With BEEF-vdW, we obtain for rhombohedral La3Mn2Sb3O14 (#166) (remark: doubtful: it includes the strain energy of another functional's geometry) a formation energy per atom of -2.29 eV per atom.